Simulation summary

According to r²SCAN, Cu2HgSnTe4 [Aem2, No. 39] has a relative energy E$_{rel}$ (reference: I-42m ordering) of 8.893 meV atom⁻¹. According to SG4, Cu$_2$CdHfSe$_4$ [#40] (remark: doubtful: it includes the strain energy of another functional's geometry) has a relative energy E$_{rel}$ (reference: I-42m ordering) of 60.79 meV atom⁻¹. According to BEEF-vdW, Cu$_2$MgCl$_4$ [#39] (remark: doubtful: this method may have relaxed the cell to another structure than the given one) has a relative energy E$_{rel}$ (reference: I-42m ordering) of 9.887 meV atom⁻¹. According to HSE, AgCuIn$_2$S$_4$ [#40] (remark: doubtful: it includes the strain energy of another functional's geometry) has a relative energy E$_{rel}$ (reference: I-42m ordering) of 36.91 meV atom⁻¹. According to HSE, NaMg$_2$InSe$_4$ [#39] (remark: doubtful: it includes the strain energy of another functional's geometry) has a relative energy E$_{rel}$ (reference: I-42m ordering) of 22.90 meV atom⁻¹. According to r2SCAN0, ZnIn2SnP4 [Amm2] (remark: doubtful: it includes the strain energy of another functional's geometry) has a relative energy E$_{rel}$ (reference: I-42m ordering) of 31.67 meV atom⁻¹. At the HISS level, CuGa$_2$Te$_4$ [#39] (remark: doubtful: it includes the strain energy of another functional's geometry) shows a relative energy E$_{rel}$ (reference: I-42m ordering) of 13.85 meV atom⁻¹. At the r²SCAN level, In$_4$PAsSb$_2$ [#40] shows a relative energy E$_{rel}$ (reference: I-42m ordering) of 0.130 meV atom⁻¹.